DFT results

Calculations on a Zn atom (with a share of the trapped electrons; neighbours O at 1.95, 1.96 and 2.50 Å; nearest metal Ga at 2.34 Å; 2.27 Å from the defect) at interstitial H (charge -1; as a hydroxyl; nearest metals Zn at 2.2 Å, Zn at 2.3 Å, Zn at 2.4 Å, Zn at 2.5 Å and Zn at 2.8 Å) in amorphous Ga-Zn oxide (Ga:Zn = 1:1) with r2SCAN (remark: such values missed their lab check; a learned potential made the glass; metals trap two of the electrons; includes a lasting rearrangement of the glass) yield a ⁶⁷Zn NMR quadrupolar coupling parameter C_Q of 43.2 MHz and an electric-field-gradient (EFG) asymmetry η of 0.47.
Calculations on a Zn atom (bonded to 4 O; 3.47 Å from the defect) at an O vacancy holding two H (charge 0; as two H on metals; the missing O was bonded to 1 Ga and 3 Zn; nearest metals Ga at 1.8 Å, Zn at 2.0 Å, Zn at 2.7 Å, Zn at 2.8 Å and Zn at 3.1 Å) in amorphous gallium-zinc oxide (1:5 Ga:Zn) with HSE06 on r2SCAN geometries (remark: such values missed their lab check; a learned potential made the glass) yield a ⁶⁷Zn NMR quadrupolar coupling parameter C_Q of 18.1 MHz.
With HSE06 on r2SCAN geometries, we obtain for a Zn atom (bonded to 4 O; 2.51 Å from the defect) at interstitial H (charge -1; as H on metal; nearest metals In at 1.8 Å, Ga at 1.9 Å, Zn at 2.5 Å, Zn at 3.2 Å and In at 3.3 Å) in amorphous In-Ga-Zn oxide (In:Ga:Zn = 2:1:3) (remark: such values missed their lab check; a learned potential made the glass; usually not the lowest form at this charge; includes a lasting rearrangement of the glass) a ⁶⁷Zn NMR quadrupolar coupling parameter C_Q of 22.9 MHz.
Calculations on a Zn atom (bonded to 4 O; 3.35 Å from the defect) at interstitial H (charge -1; as H on metal; nearest metals Zn at 1.6 Å, Zn at 1.9 Å, Zn at 2.1 Å, Zn at 3.0 Å and Zn at 3.1 Å) in amorphous indium-zinc oxide (1:5 In:Zn) with LAK on r2SCAN geometries (remark: such values missed their lab check; a learned potential made the glass; usually not the lowest form at this charge) yield a ⁶⁷Zn NMR quadrupolar coupling parameter C_Q of -20.3 MHz.
With LAK on r2SCAN geometries, we obtain for a Zn atom (bonded to 4 O; 3.88 Å from the defect) at an O vacancy (charge +2; the missing O was bonded to 1 Ga and 2 Zn; nearest metals Zn at 1.7 Å, Ga at 2.6 Å, Zn at 3.1 Å, Zn at 3.2 Å and Ga at 3.3 Å) in amorphous gallium-zinc oxide (1:2 Ga:Zn) (remark: such values missed their lab check; a learned potential made the glass) a ⁶⁷Zn NMR quadrupolar coupling parameter C_Q of 18.8 MHz.
With r2SCAN, we obtain for a Zn atom (bonded to 4 O; 3.52 Å from the defect) at interstitial H (charge -1; as H on metal; nearest metals Zn at 1.6 Å, Zn at 1.7 Å, In at 3.0 Å, Zn at 3.0 Å and In at 3.1 Å) in amorphous indium-zinc oxide (1:3 In:Zn) (remark: such values missed their lab check; a learned potential made the glass; the structure isn't a minimum in HSE06; usually not the lowest form at this charge; the sign means little, as η is near 1) a ⁶⁷Zn NMR quadrupolar coupling parameter C_Q of -25.4 MHz and an electric-field-gradient (EFG) asymmetry η of 0.95.
With HSE06 on r2SCAN geometries, we obtain for a Zn atom (neighbours O at 2.06, 2.08, 2.10 and 2.12 Å; H at 1.72 Å; nearest metal Zn at 2.93 Å; 1.72 Å from the defect) at an O vacancy with one H 2.9 Å away (charge -1; as H on metal; the missing O was bonded to 4 Zn; the metals nearest to the vacant site are Zn at 1.5 Å, Zn at 1.6 Å, Zn at 1.8 Å, Zn at 2.3 Å and Zn at 3.2 Å) in amorphous indium-zinc oxide (1:2 In:Zn) (remark: such values missed their lab check; a learned potential made the glass; it may ionize in a larger cell; metals trap two of the electrons, and in HSE06 such forms are almost never as stable as charge +1) a ⁶⁷Zn NMR quadrupolar coupling parameter C_Q of -12.9 MHz and an electric-field-gradient (EFG) asymmetry η of 0.28.